CaCuHfO4 (I4mm) | PBEsol (remark: doubtful) | mean bond length between the Hf site and its 4 nearest neighbours: 2.096 Å
HfAl2BaO6 (No. 121) | PBEsol (remark: doubtful) | mean bond length between the Hf site and its 4 nearest neighbours: 2.094 Å
GeHf5N8 (Pm) | PBEsol | mean bond length between the Hf site and its 4 nearest neighbours: 2.052 Å
GeHf2N4 (No. 11) | PBEsol | mean bond length between the Hf site and its 4 nearest neighbours: 2.052 Å